amorphous Al$_2$O$_3$ with 7.2 OH/nm², reaction [C5H7O2]* + AlMe2(OiPr) → Me* + [C5H7O2]AlMe(OiPr)* (AlMe2(OiPr) = isopropoxodimethylaluminium) at a full inhibitor layer of acetylacetone (enol) (bound by Hacac + OH* → C5H7O2* + H2O; 3.6 per nm²), at a gas pressure of 10 Pa, in a 1.11 nm² simulation cell
functional: transition-state theory on r²SCAN+rVV10
remark: not checked against measurements; a higher saddle may lie on the way; an unconfirmed saddle; one patch of a glass that a learned potential made; the slab has a lower form; with estimated vibrations
log10 of the prefactor of the reaction from the adsorbed state in s⁻¹ at 250 °C: 13.1
log10 of the rate constant from the adsorbed state in s⁻¹ at 250 °C: -9.3

clean (110) facet of Mo, reaction Ru(tmm)(CO)3 → Ru(tmm)(CO)2* + CO* (Ru(tmm)(CO)3 = tricarbonyl(trimethylenemethane)ruthenium) at a full inhibitor layer of pyridine (bound by pyridine → C5H4N* + ½ H2; 4.6 per nm²), at a gas pressure of 10 Pa, in a 1.54 nm² simulation cell
functional: transition-state theory on r²SCAN+rVV10
remark: not checked against measurements; from a constrained structure, not a true saddle; with estimated vibrations
log10 of the prefactor of the reaction from the adsorbed state in s⁻¹ at 250 °C: 10.8
log10 of the rate constant from the adsorbed state in s⁻¹ at 250 °C: -17.7

clean (100) surface of TiN, reaction RuCp2 → C10H9Ru* + H* (by C-H scission, with the H going to the surface's N; RuCp2 = bis(cyclopentadienyl)ruthenium) at a full inhibitor layer of butylphosphonic acid (bound by BuPO3H2 → PC4H10O3* + ½ H2; 5.6 per nm²), less one molecule per cell,, at a gas pressure of 10 Pa, in a 1.78 nm² simulation cell
functional: transition-state theory on r²SCAN+rVV10
remark: not checked against measurements; a structure isn't fully relaxed; from a constrained structure, not a true saddle; with estimated vibrations
log10 of the prefactor of the reaction from the adsorbed state in s⁻¹ at 250 °C: 12.8
log10 of the rate constant from the adsorbed state in s⁻¹ at 250 °C: -33.5

amorphous SiO$_2$ with 4.1 OH/nm², reaction MoF6 → MoF5* + F* at a full inhibitor layer of ethanol (bound by EtOH + OH* → C2H5O* + H2O; 3.4 per nm²), at a gas pressure of 10 Pa, in a 1.45 nm² simulation cell
functional: transition-state theory on r²SCAN+rVV10
remark: not checked against measurements; one patch of a glass that a learned potential made; the slab has a lower form; with estimated vibrations
log10 of the prefactor of the reaction from the adsorbed state in s⁻¹ at 400 °C: 11.3
log10 of the rate constant from the adsorbed state in s⁻¹ at 400 °C: 6.1

bare W(110), reaction MoO2Cl2 → MoO2Cl* + Cl* at a full inhibitor layer of butylphosphonic acid (bound by BuPO3H2 → PC4H10O3* + ½ H2; 5.4 per nm²), 1.48 nm² cell, gas at 10 Pa
functional: transition-state theory on r²SCAN+rVV10
remark: not checked against measurements; an inhibitor lifts off the surface, over an unknown barrier; from a constrained structure, not a true saddle; includes a rearrangement of the surface; the adsorbed precursor is ionized, so this holds only at about one per cell; the inhibitors move aside, over an unknown barrier; the top may be a constrained point on the way into the layer; with estimated vibrations
log10 of the prefactor of the reaction from the adsorbed state in s⁻¹ at 400 °C: 12.0
log10 of the rate constant from the adsorbed state in s⁻¹ at 400 °C: -0.5

bare Cu(111), reaction Ru(EtCp)2 → Ru(EtCp)* + EtCp* (Ru(EtCp)2 = bis(ethylcyclopentadienyl)ruthenium) at a full inhibitor layer of hexanethiol (bound by HexSH → C6H13S* + ½ H2; 6.1 per nm²), less one molecule per cell,, 1.48 nm² cell, gas at 10 Pa
functional: transition-state theory on r²SCAN+rVV10
remark: not checked against measurements; from a constrained structure, not a true saddle; the inhibitors move aside, over an unknown barrier; with estimated vibrations
log10 of the prefactor of the reaction from the adsorbed state in s⁻¹ at 250 °C: 13.9
log10 of the rate constant from the adsorbed state in s⁻¹ at 250 °C: -44.1

clean (0001) facet of Ru, reaction Ru(chd)(CO)3 → C9H7O3Ru* + H* (by C-H scission; Ru(chd)(CO)3 = tricarbonyl(1,3-cyclohexadiene)ruthenium) at a full inhibitor layer of 3-hexyne (bound by hexyne → C6H9* + ½ H2; 3.2 per nm²), at a gas pressure of 10 Pa, in a 1.57 nm² simulation cell
functional: transition-state theory on r²SCAN+rVV10
remark: not checked against measurements; an unconfirmed saddle; the inhibitors move aside, over an unknown barrier; with estimated vibrations
log10 of the prefactor of the reaction from the adsorbed state in s⁻¹ at 250 °C: 10.2
log10 of the rate constant from the adsorbed state in s⁻¹ at 250 °C: -7.2

a-Si$_3$N$_4$ slab terminated by NH$_2$ (4.3 nm⁻²) and NH (4.3 nm⁻²), reaction RuO4 → RuO4* (in which the surface's Si-N bond parts) at a full inhibitor layer of octylphosphonic acid (bound by OctPO3H2 + NH2* → PC8H18O3* + NH3; 4.3 per nm²), at a gas pressure of 10 Pa, in a 1.16 nm² simulation cell
functional: transition-state theory on r²SCAN+rVV10
remark: not checked against measurements; from a constrained structure, not a true saddle; its edge-sharing tetrahedra may be unusually reactive; one patch of a glass that a learned potential made; the slab has a lower form; with estimated vibrations
log10 of the prefactor of the reaction from the adsorbed state in s⁻¹ at 250 °C: 12.3
log10 of the rate constant from the adsorbed state in s⁻¹ at 250 °C: -38.6

amorphous HfO2 with 6.7 OH per nm², reaction O-[C4H12NSi]* + HfCp(NMe2)3 → O-Hf(C5H5)(NMe2)2* + [C4H12NSi]NMe2 (HfCp(NMe2)3 = (cyclopentadienyl)tris(dimethylamido)hafnium) at a full inhibitor layer of bis(dimethylamino)dimethylsilane (bound by SiMe2(NMe2)2 + H* → SiC4H12N* + C2H7N; 1.7 per nm²), less one molecule per cell,, 1.19 nm² cell, gas at 10 Pa
functional: transition-state theory on r²SCAN+rVV10
remark: not checked against measurements; from a constrained structure, not a true saddle; one patch of a glass that a learned potential made; with estimated vibrations
log10 of the prefactor of the reaction from the adsorbed state in s⁻¹ at 250 °C: 8.1
log10 of the rate constant from the adsorbed state in s⁻¹ at 250 °C: -10.7

amorphous Ta2O5 with 4.7 OH per nm², reaction BuSH → SBu* + H* (by S-H scission; BuSH = butanethiol), 1.27 nm² cell, gas at 10 Pa
functional: transition-state theory on r²SCAN+rVV10
remark: this method missed its lab check on sticking probabilities; one patch of a glass that a learned potential made; the slab has a lower form; with estimated vibrations
log10 of the prefactor of the reaction from the adsorbed state in s⁻¹ at 250 °C: 12.3
log10 of the rate constant from the adsorbed state in s⁻¹ at 250 °C: 5.5

amorphous MoO$_3$ surface bearing 4.1 OH groups per square nanometer, a model of the native oxide on Mo metal, reaction MoCl5 → MoCl4* + Cl*, at a gas pressure of 10 Pa, in a 1.46 nm² simulation cell
functional: transition-state theory on r²SCAN+rVV10
remark: this method missed its lab check on sticking probabilities; an upper limit; from a constrained structure, not a true saddle; one patch of a glass that a learned potential made; with estimated vibrations
log10 of the prefactor of the reaction from the adsorbed state in s⁻¹ at 250 °C: 12.9
log10 of the rate constant from the adsorbed state in s⁻¹ at 250 °C: 8.8

clean C54-TiSi$_2$(001), reaction [C6H6N]* + Hf(NMe2)4 → NMe2* + [C6H6N]Hf(NMe2)3 (Hf(NMe2)4 = tetrakis(dimethylamido)hafnium) at a full inhibitor layer of aniline (bound by aniline → C6H6N* + H*; 4.5 per nm²), at a gas pressure of 10 Pa, in a 1.57 nm² simulation cell
functional: transition-state theory on r²SCAN+rVV10
remark: not checked against measurements; a surface atom is drawn up, over an unknown barrier; an inhibitor lifts off the surface, over an unknown barrier; from a constrained structure, not a true saddle; the slab has a lower form; with estimated vibrations
log10 of the prefactor of the reaction from the adsorbed state in s⁻¹ at 250 °C: 8.1
log10 of the rate constant from the adsorbed state in s⁻¹ at 250 °C: -31.4